LaScNiCu (space group Amm2), on the lattice of LaYNiCu by DFT-PBEsol => average DOS within approximately ±0.2 eV of the Fermi level 0.925 states/eV per atom, orientationally averaged unscreened plasma frequency 3.507 eV, mean ρ_0 × λ over crystal directions 13.86 10⁻¹⁶ Ω m²
Sc-Rh-Pd-Cd compound ScRhPdCd (space group No. 216), in the unit cell of ScRhNiCd by r²SCAN+rVV10 => average DOS within approximately ±0.2 eV of the Fermi level 0.504 states/eV per atom, avg. Fermi velocity v_F 3.994 10⁵ m/s
calcium scandium germanide (CaScGe2) (space group No. 38), in the unit cell of YScGe2 by TPSS => average DOS within approximately ±0.2 eV of the Fermi level 0.605 states/eV per atom, avg. Fermi velocity v_F 3.673 10⁵ m/s
Ca-Ag-Sn compound Ca3AgSn2 (space group No. 123) by DFT (r2SCAN) => average DOS within approximately ±0.2 eV of the Fermi level 0.444 states/eV per atom, orientationally averaged unscreened plasma frequency 5.195 eV, unscreened plasma energy in the basal plane 6.110 eV, Drude plasma energy ħω_p along the c axis 2.509 eV, mean ρ_0 × λ over crystal directions 16.08 10⁻¹⁶ Ω m², basal-plane resistivity scaling figure of merit (ρ_0λ) 12.25 10⁻¹⁶ Ω m²
Ba-Cu compound BaCu (space group No. 63) by DFT (LDA) => average DOS within approximately ±0.2 eV of the Fermi level 0.649 states/eV per atom, avg. Fermi velocity v_F 4.660 10⁵ m/s
WP (space group P63/mmc), started as wurtzite by DFT-PBEsol => average DOS within approximately ±0.2 eV of the Fermi level 0.932 states/eV per atom, avg. Fermi velocity v_F 4.112 10⁵ m/s, orientationally averaged unscreened plasma frequency 5.838 eV, unscreened plasma energy in the basal plane 5.604 eV, Drude plasma energy ħω_p along the c axis 6.280 eV, mean ρ_0 × λ over crystal directions 7.706 10⁻¹⁶ Ω m²
tungsten sulfide (WS2) (space group No. 166) by hybrid DFT (HSE06) => average DOS within approximately ±0.2 eV of the Fermi level 0.219 states/eV per atom, avg. Fermi velocity v_F 7.353 10⁵ m/s
Mg-Sc-Ni compound Mg2Sc2Ni (space group No. 139), +1% (001) biaxial strain by DFT-PBEsol => average DOS within approximately ±0.2 eV of the Fermi level 0.545 states/eV per atom, strain-induced change in total energy 1.110 meV atom⁻¹, mean in-plane stress (negative in compression) 1.042 GPa
strontium aluminum hydride (SrAl2H2) (space group No. 164), in the unit cell of SrGa2H2 by hybrid DFT (HSE06) => average DOS within approximately ±0.2 eV of the Fermi level 0.044 states/eV per atom
Sr-Ca-Al compound Sr2CaAl3 (space group No. 123) by DFT (LDA) => average DOS within approximately ±0.2 eV of the Fermi level 0.618 states/eV per atom
Zr3HfCN3 (space group No. 38) by hybrid DFT (HSE06) (remark: doubtful: the k-mesh, or the interpolation on it, may be too coarse) => average DOS within approximately ±0.2 eV of the Fermi level 0.244 states/eV per atom
Hf3Si2 (space group P4/mbm), -2% biaxial strain in the (110) plane by OFR2 => average DOS within approximately ±0.2 eV of the Fermi level 0.677 states/eV per atom, strain-induced change in total energy 13.58 meV atom⁻¹, mean in-plane stress (negative in compression) -5.990 GPa